Simulation summary

| Compound | Symmetry | Case | Theory | Remark | Result |
|---|---|---|---|---|---|
| C2Ge5Si9 | Pmm2, No. 25 | neutral V_Ge (next to 2 C and 2 Si), 32 atoms per supercell | PBEsol | - | density of states within about 0.4 eV of the Fermi level 0.149 states/eV per atom |
| NiRh3 | Pm-3m, No. 221 | Pt_Ni, 1-in-8 replacement | HSE06 | doubtful | net spin moment of the cell 26.19 μB |
| O6UV2 | P-31m, No. 162 | - | PBEsol+SOC | doubtful | density of states within about 0.4 eV of the Fermi level 0.712 states/eV per atom |
| AlAuTa2(100) slab | I4/mmm, No. 139 | 7.8 Å thin film | PET-MAD-S 1.6 (machine-learned potential) | - | surface energy 2.3 J/m² |
| GaIn3Te10 | Cm, No. 8 | - | rev-vdW-DF2 | - | formation energy -0.2 eV per atom |
| AlIn2N2P(010) slab | Imm2, No. 44 | 5.0 Å thin film | LDA | - | density of states within about 0.2 eV of the Fermi level 0.208 states/eV per atom |
| CdO2Rb2(001) slab | Pbcn, No. 60 | 6.3 Å thin film | HSE06 | - | calculated band gap 1.8 eV |
| Ta4Mo3 | C2/m | (100) surface, 10.1 Å film | WC | - | density of states within about 0.2 eV of the Fermi level 0.849 states/eV per atom |
| Rb2ReBr6 | Fm-3m | (111) surface, 12.1 Å film | r2SCAN | not the ground state | surface energy 0.1 J/m² |
| Mo2S5TeW | Cm, No. 8 | two-dimensional structure, 2-layer slab | HSE06+D3(BJ) | - | electron effective mass 0.43 electron masses |
| BiO3Sr | R-3, No. 148 | - | PBEsol | - | formation energy -1.9 eV per atom |
| AuIn3Mg12 | P4/mmm, No. 123 | neutral Au_Mg (site 2 of 5), 32 atoms per supercell | r2SCAN | doubtful | density of states within about 0.4 eV of the Fermi level 0.396 states/eV per atom |
| S6Sn3Te2Zr | Cm, No. 8 | - | r2SCAN | - | lattice constant a 13.06 Å; lattice constant b 7.963 Å; lattice constant c 7.327 Å |
| Al3Fe4Ta | P4/mmm, No. 123 | - | PBEsol | - | elastic constant C13 131.9 GPa; elastic constant C33 344.2 GPa; elastic constant C44 125.0 GPa; largest spin moment on one atom 0.709 μB; Poisson's ratio (Hill average) 0.255; longitudinal speed of sound in a polycrystal 6.623 km/s |
| AgBiSn2(001) slab | Cmcm, No. 63 | 17.1 Å thin film | PBEsol | - | surface energy 0.6 J/m² |
| Au8Ga3Sn2(100) slab | C2/m, No. 12 | 20.0 Å thin film | HSE06 | doubtful: it includes the strain energy of another functional's geometry | surface energy 0.7 J/m² |